First-principles data

compound & symmetry & method & average distance between Ga and its 8 nearest neighbours [Å] \\
\hline
Hf3Ru6In2Ga & Immm & r²SCAN & 2.707 \\
orthorhombic Hf-Rh-Zn-Ga compound Hf$_3$Rh$_6$Zn$_2$Ga & Immm & r²SCAN & 2.690 \\
Pd6In3HfGa2 & Cmmm & r²SCAN & 2.671 \\